ordered Sc0.6In0.4N (space group R-3m, No. 166), +3% biaxial strain in the (0001) plane, other dimensions held
functional: GGA-PBEsol
conduction-band effective mass: 0.64 m_e

B2NP (space group Pmm2, No. 25)
functional: GFN1-xTB (tight binding)
remark: doubtful
conduction-band effective mass: 0.57 m_e

ordered Cd0.5Zn0.5Ge2O5 (space group Amm2, No. 38), -2.4% biaxial strain in the (001) plane, other dimensions held
functional: GGA-PBEsol
conduction-band effective mass: 0.24 m_e

Si2CO6 (space group C2, No. 5)
functional: PBE+D3
conduction-band effective mass: 0.54 m_e

ordered In0.75Al0.25P (space group P-43m, No. 215), +2.4% biaxial strain in the (001) plane
functional: GGA-PBE
conduction-band effective mass: 0.09 m_e

SnPbSSe (space group Pm)
functional: rev-vdW-DF2
conduction-band effective mass: 0.17 m_e

MgGe3Cd2O6 (space group P4mm, No. 99), at 3 GPa
functional: DFT-LDA
conduction-band effective mass: 1.58 m_e

Sc3B4N7 (space group Cm), at 2 GPa
functional: r2SCAN+rVV10
conduction-band effective mass: 0.59 m_e

lithium scandium niobium nitride (Li4ScNbN4) (space group P2/m, No. 10), -3% uniaxial strain along [100], other dimensions held
functional: GGA-PBE
conduction-band effective mass: 0.60 m_e

ordered InGa0.5Al0.5O3 (space group R3, No. 146), at 6 GPa
functional: GGA-PBEsol
conduction-band effective mass: 0.24 m_e

ordered LiTa0.5Nb0.5O3 (space group P4/m, No. 83)
functional: GGA-PBEsol
conduction-band effective mass: 0.44 m_e

MgZn2Te3 (space group Imm2), +2% biaxial strain in the (001) plane
functional: GGA-PBEsol
conduction-band effective mass: 0.11 m_e

zinc-blende Si0.5Ge0.5, -0.75% biaxial strain in the (001) plane
functional: GGA-PBEsol
conduction-band effective mass: 0.26 m_e

Sr2HgB2O6 (space group R-3m)
functional: r2SCAN meta-GGA
conduction-band effective mass: 0.38 m_e

ordered AlP0.5Sb0.375As0.125 (space group R3m, No. 160)
functional: GGA-PBEsol
conduction-band effective mass: 0.33 m_e

ordered Cd0.25Zn0.75O (space group Cm, No. 8)
functional: r2SCAN meta-GGA
conduction-band effective mass: 0.14 m_e

scandium niobium oxide (ScNbO4) (space group P2_1, No. 4)
functional: GGA-PBEsol
remark: doubtful
conduction-band effective mass: 2.41 m_e

hexagonal YAlO3 (space group P6_3/mmc, No. 194), -1.6% uniaxial strain along [1-100]
functional: GGA-PBEsol
conduction-band effective mass: 0.40 m_e

SrPbTi2O6 (space group P4/mmm), +0.75% biaxial strain in the (001) plane
functional: revTPSS
remark: doubtful: the result may have an error that comes from the set-up or the analysis
conduction-band effective mass: 0.63 m_e

Sn2OF2 (space group C2/m, No. 12), +1% biaxial strain in the (001) plane, other dimensions held
functional: DFT-LDA
conduction-band effective mass: 0.61 m_e

ordered Mg0.75Hg0.25S (space group P3m1, No. 156)
functional: r2SCAN meta-GGA
conduction-band effective mass: 0.24 m_e

zinc yttrium selenide (ZnY2Se4) (space group I-42m, No. 121)
functional: DFT-LDA
conduction-band effective mass: 0.76 m_e

HfGeO4 (space group Cmmm)
functional: GGA-PBEsol
conduction-band effective mass: 0.32 m_e

yttrium gallium aluminum nitride (YGaAl2N4) (space group C2/m, No. 12), -1% uniaxial strain along [100]
functional: GGA-PBEsol
conduction-band effective mass: 0.44 m_e